First-principles data

| compound | method | remark | log10 of the rate constant in cm³ molecule⁻¹ s⁻¹ (100 °C, high-pressure limit) | log10 of the rate constant in cm³ molecule⁻¹ s⁻¹ (200 °C, high-pressure limit) | log10 of the rate constant in cm³ molecule⁻¹ s⁻¹ (300 °C, high-pressure limit) | log10 of the rate constant in cm³ molecule⁻¹ s⁻¹ (400 °C, high-pressure limit) |
|---|---|---|---|---|---|---|
| VOCl₃(g) + (CH₃)₂NNH₂(g) → VO(CH₃N(CH₃)NH)Cl₂(g) + HCl(g) | transition-state theory with Eckart tunneling on CCSD(T)//ωB97X-D3(BJ) | the same calculation in ωB97M-V missed its lab check on rates; overstated, as the saddle lies below the reactants; its basis overbinds saddles with such heavy atoms, so the barrier is probably too low | -13.7 | -14.1 | -14.4 | -14.5 |